First-principles data

amorphous In-Zn oxide (In:Zn = 2:1), Zn atom (bonded to 4 O at 1.90 to 2.05 Å), defect-free, quenched sample 5 by r²SCAN with semicore states (remark: such values missed their lab check; a learned potential made the glass) → ⁶⁷Zn NQCC (C_Q) -12.7 MHz
In-Ga-Zn oxide (amorphous, 1:1:2 metal atomic ratio), Zn atom (bonded to 4 O; 3.48 Å from the defect) at an O vacancy with one H 3.7 Å away (charge -1; as H on metal; the missing O was bonded to 2 Ga and 1 Zn; the metals nearest to the vacant site are Zn at 1.4 Å, In at 1.9 Å, Zn at 2.3 Å, Ga at 3.0 Å and Zn at 3.3 Å) by LAK on r²SCAN geometries (remark: such values missed their lab check; a learned potential made the glass; metals trap two of the electrons, and in HSE06 such forms are almost never as stable as charge +1) → ⁶⁷Zn NQCC (C_Q) -15.8 MHz
amorphous phase of InGaZnO4 (270 K/ps quench), Zn atom (bonded to 4 O; 2.93 Å from the defect) at an O vacancy with one H 4.6 Å away (charge +1; as H on metal; the missing O was bonded to 1 In and 3 Zn; the metals nearest to the vacant site are Zn at 1.9 Å, Zn at 2.3 Å, In at 2.6 Å, Zn at 2.9 Å and Ga at 3.2 Å) by LAK on r²SCAN geometries (remark: such values missed their lab check; a learned potential made the glass; includes a lasting rearrangement of the glass; the sign means little, as η is near 1) → ⁶⁷Zn NQCC (C_Q) 24.4 MHz
In-Ga-Zn oxide (amorphous, 2:1:2 metal atomic ratio), Zn atom (bonded to 4 O; 3.57 Å from the defect) at an O vacancy (charge 0; the missing O was bonded to 1 Ga and 3 Zn; nearest metals Zn at 1.2 Å, Ga at 1.9 Å, Zn at 2.3 Å, Zn at 2.6 Å and Zn at 3.6 Å) by LAK on r²SCAN geometries (remark: such values missed their lab check; a learned potential made the glass; the sign means little, as η is near 1) → ⁶⁷Zn NQCC (C_Q) -22.8 MHz
amorphous In-Zn-O with In:Zn = 1:1, Zn atom (bonded to 5 O; to 4 O without the defect; 3.45 Å from the defect) at an O vacancy with one H 4.6 Å away (charge -1; as H on metal; the missing O was bonded to 3 In and 1 Zn; the metals nearest to the vacant site are In at 1.7 Å, In at 2.3 Å, In at 2.5 Å, In at 2.5 Å and Zn at 3.5 Å) by HSE06 on r²SCAN geometries (remark: such values missed their lab check; a learned potential made the glass; it may ionize in a larger cell; metals trap two of the electrons, and in HSE06 such forms are almost never as stable as charge +1) → ⁶⁷Zn NQCC (C_Q) -8.9 MHz
amorphous In-Zn oxide (In:Zn = 1:3), Zn atom (bonded to 4 O; 3.18 Å from the defect) at interstitial H (charge +1; as a hydroxyl; nearest metals Zn at 2.3 Å, In at 2.5 Å, In at 2.5 Å, In at 2.7 Å and In at 2.8 Å) by HSE06 on r²SCAN geometries (remark: such values missed their lab check; a learned potential made the glass) → ⁶⁷Zn NQCC (C_Q) 20.0 MHz
amorphous Ga-Zn-O with Ga:Zn = 1:5, Zn atom (bonded to 5 O; 3.85 Å from the defect) at an O vacancy with one H 2.6 Å away (charge -1; as H on metal; the missing O was bonded to 1 Ga and 2 Zn; the metals nearest to the vacant site are Zn at 1.4 Å, Zn at 1.5 Å, Zn at 1.8 Å, Ga at 2.5 Å and Zn at 2.9 Å) by DFT (r2SCAN) (remark: such values missed their lab check; a learned potential made the glass; it may ionize in a larger cell; metals trap two of the electrons, and in HSE06 such forms are almost never as stable as charge +1; the sign means little, as η is near 1) → ⁶⁷Zn NQCC (C_Q) 12.3 MHz, quadrupolar asymmetry parameter ηQ 0.94
amorphous Ga-Zn-O with Ga:Zn = 1:2, Zn atom (bonded to 3 O; to 4 O without the defect; 2.79 Å from the defect) at an O vacancy (charge +2; the missing O was bonded to 1 Ga and 3 Zn; nearest metals Zn at 2.3 Å, Zn at 2.8 Å, Zn at 3.3 Å, Zn at 3.3 Å and Zn at 3.6 Å) by LAK on r²SCAN geometries (remark: such values missed their lab check; a learned potential made the glass; includes a lasting rearrangement of the glass) → ⁶⁷Zn NQCC (C_Q) 52.9 MHz
amorphous In-Zn-O with In:Zn = 1:2, Zn atom (bonded to 4 O; to 3 O without the defect; 3.69 Å from the defect) at an O vacancy holding one H (charge +1; as H on metal; the missing O was bonded to 2 In and 1 Zn; nearest metals Zn at 1.8 Å, In at 2.0 Å, In at 2.3 Å, In at 3.2 Å and Zn at 3.5 Å) by DFT (r2SCAN) (remark: such values missed their lab check; a learned potential made the glass) → ⁶⁷Zn NQCC (C_Q) 43.6 MHz, quadrupolar asymmetry parameter ηQ 0.08
In-Ga-Zn oxide (amorphous, 5:1:3 metal atomic ratio), Zn atom (bonded to 4 O; 2.74 Å from the defect) at interstitial H (charge -1; as a hydroxyl; nearest metals Zn at 2.3 Å, Zn at 2.4 Å, In at 2.5 Å, Zn at 2.7 Å and Ga at 2.8 Å) by DFT (r2SCAN) (remark: such values missed their lab check; a learned potential made the glass; the structure isn't a minimum in HSE06; it may ionize in a larger cell; metals trap two of the electrons, and in HSE06 such forms are almost never as stable as charge +1; includes a lasting rearrangement of the glass) → ⁶⁷Zn NQCC (C_Q) -22.0 MHz, quadrupolar asymmetry parameter ηQ 0.45
amorphous Ga-Zn oxide (Ga:Zn = 1:1), Zn atom (bonded to 4 O; 3.65 Å from the defect) at interstitial H (charge -1; as a hydroxyl; nearest metals Ga at 2.5 Å, Ga at 2.6 Å, Zn at 2.6 Å, Zn at 2.9 Å and Zn at 3.4 Å) by HSE06 on r²SCAN geometries (remark: such values missed their lab check; a learned potential made the glass; metals trap two of the electrons; includes a lasting rearrangement of the glass) → ⁶⁷Zn NQCC (C_Q) -23.9 MHz
In-Ga-Zn oxide (amorphous, 3:1:1 metal atomic ratio), Zn atom (neighbours O at 1.94, 1.98 and 2.08 Å; H at 1.61 Å; nearest metal Ga at 2.87 Å; 1.61 Å from the defect) at an O vacancy with one H 2.7 Å away (charge -1; as H on metal; the missing O was bonded to 2 In and 1 Ga; the metals nearest to the vacant site are In at 1.5 Å, Ga at 1.7 Å, In at 2.9 Å, Zn at 3.2 Å and In at 3.3 Å) by DFT (r2SCAN) (remark: such values missed their lab check; a learned potential made the glass; metals trap two of the electrons, and in HSE06 such forms are almost never as stable as charge +1; includes a lasting rearrangement of the glass; the sign means little, as η is near 1) → ⁶⁷Zn NQCC (C_Q) -16.8 MHz, quadrupolar asymmetry parameter ηQ 0.89
In-Ga-Zn oxide (amorphous, 2:1:3 metal atomic ratio), Zn atom (bonded to 4 O at 1.89 to 2.04 Å), quenched, defect-free, sample ID 6 by r²SCAN with semicore states (remark: such values missed their lab check; a learned potential made the glass) → ⁶⁷Zn NQCC (C_Q) -21.7 MHz
In-Ga-Zn oxide (amorphous, 1:3:6 metal atomic ratio), Zn atom (bonded to 4 O; 2.72 Å from the defect) at interstitial H (charge +1; as a hydroxyl; nearest metals Ga at 2.4 Å, Ga at 2.5 Å, Zn at 2.6 Å, Zn at 2.7 Å and Ga at 2.9 Å) by DFT (r2SCAN) (remark: such values missed their lab check; a learned potential made the glass) → ⁶⁷Zn NQCC (C_Q) -14.2 MHz, quadrupolar asymmetry parameter ηQ 0.64
In-Ga-Zn oxide (amorphous, 5:1:6 metal atomic ratio), Zn atom (bonded to 5 O; to 4 O without the defect; 3.78 Å from the defect) at interstitial H (charge -1; as H on metal; nearest metals Zn at 1.6 Å, In at 2.6 Å, Zn at 2.7 Å, Ga at 3.1 Å and Zn at 3.1 Å) by DFT (r2SCAN) (remark: such values missed their lab check; a learned potential made the glass; usually not the lowest form at this charge; includes a lasting rearrangement of the glass) → ⁶⁷Zn NQCC (C_Q) -14.2 MHz, quadrupolar asymmetry parameter ηQ 0.53
amorphous In-Ga-Zn oxide (In:Ga:Zn = 3:1:2), Zn atom (bonded to 5 O; to 6 O without the defect; 3.45 Å from the defect) at an O vacancy holding one H (charge -1; as H on metal; the missing O was bonded to 1 In and 2 Zn; nearest metals Zn at 1.8 Å, Zn at 2.0 Å, In at 2.1 Å, In at 3.3 Å and Ga at 3.4 Å) by LAK on r²SCAN geometries (remark: such values missed their lab check; a learned potential made the glass; it may ionize in a larger cell; metals trap two of the electrons, and in HSE06 such forms are almost never as stable as charge +1) → ⁶⁷Zn NQCC (C_Q) 15.2 MHz
amorphous Ga-Zn-O with Ga:Zn = 2:1, Zn atom (bonded to 4 O; to 3 O without the defect; 2.97 Å from the defect) at interstitial H (charge -1; as H on metal; nearest metals Ga at 1.6 Å, Ga at 2.7 Å, Zn at 3.0 Å, Zn at 3.0 Å and Ga at 3.1 Å) by LAK on r²SCAN geometries (remark: such values missed their lab check; a learned potential made the glass; usually not the lowest form at this charge) → ⁶⁷Zn NQCC (C_Q) -7.4 MHz
In-Ga-Zn oxide (amorphous, 1:2:1 metal atomic ratio), Zn atom (neighbours O at 1.88, 1.90, 1.94 and 2.20 Å; nearest metal Ga at 2.83 Å; 3.06 Å from the defect) at interstitial H (charge +1; as a hydroxyl; nearest metals Ga at 2.4 Å, Ga at 2.8 Å, Ga at 2.8 Å, Zn at 2.8 Å and Ga at 2.9 Å) by DFT (r2SCAN) (remark: such values missed their lab check; a learned potential made the glass; includes a lasting rearrangement of the glass) → ⁶⁷Zn NQCC (C_Q) 37.6 MHz, quadrupolar asymmetry parameter ηQ 0.62
amorphous In-Zn oxide (In:Zn = 5:1), Zn atom (bonded to 4 O; 3.70 Å from the defect) at an O vacancy holding one H (charge +1; as H on metal; the missing O was bonded to 4 In; nearest metals In at 2.0 Å, In at 2.4 Å, In at 2.4 Å, In at 2.9 Å and In at 3.4 Å) by LAK on r²SCAN geometries (remark: such values missed their lab check; a learned potential made the glass) → ⁶⁷Zn NQCC (C_Q) 26.1 MHz
amorphous Ga-Zn-O with Ga:Zn = 5:1, Zn atom (bonded to 4 O; 3.97 Å from the defect) at an O vacancy (charge 0; the missing O was bonded to 3 Ga; nearest metals Ga at 1.5 Å, Ga at 1.6 Å, Ga at 2.1 Å, Ga at 3.6 Å and Ga at 3.7 Å) by LAK on r²SCAN geometries (remark: such values missed their lab check; a learned potential made the glass) → ⁶⁷Zn NQCC (C_Q) 27.3 MHz
amorphous In-Ga-Zn oxide (In:Ga:Zn = 10:1:1), Zn atom (bonded to 5 O at 2.02 to 2.27 Å), defect-free, quenched sample 6 by LAK on r²SCAN geometries (remark: such values missed their lab check; a learned potential made the glass) → ⁶⁷Zn NQCC (C_Q) 17.2 MHz
amorphous In-Zn-O with In:Zn = 1:5, Zn atom (bonded to 4 O; 3.73 Å from the defect) at an O vacancy (charge 0; the missing O was bonded to 2 In and 2 Zn; nearest metals In at 1.2 Å, Zn at 2.0 Å, In at 2.5 Å, Zn at 2.7 Å and Zn at 3.6 Å) by LAK on r²SCAN geometries (remark: such values missed their lab check; a learned potential made the glass) → ⁶⁷Zn NQCC (C_Q) 15.3 MHz
In-Ga-Zn oxide (amorphous, 2:3:1 metal atomic ratio), Zn atom (bonded to 3 O at 1.83 to 1.94 Å), quenched, defect-free, sample ID 6 by LAK on r²SCAN geometries (remark: such values missed their lab check; a learned potential made the glass) → ⁶⁷Zn NQCC (C_Q) 58.1 MHz